Computed values

[LDA] Sc3Al2N5 (scandium aluminum nitride) (space group R-3m): calculated direct gap Eg,dir = 1.406 eV